DFT results

formula; space group; case; method; result
ScFeAl2; P4/mmm; neutral Al vacancy, 32-atom cell; PBEsol; "mean density of states in a window of roughly ±0.4 eV centred on E_F 0.986 states/eV per atom; spin polarization near the Fermi level -5.19 %; total magnetic moment per cell 5.286 Bohr magnetons; maximum local spin moment 0.906 Bohr magnetons"
ordered Ta1.6Nb0.4C; P-1; neutral Ta vacancy (site 2 of 4), 30 atoms/cell; r²SCAN+SOC; mean density of states in a window of roughly ±0.4 eV centred on E_F 0.371 states/eV per atom